Computed values

Calculations on TiSiC2 (R3m) (+1% uniaxial strain along [0001]) with DFT-r2SCAN yield a calculated band gap E<sub>g</sub> of 1.52 eV.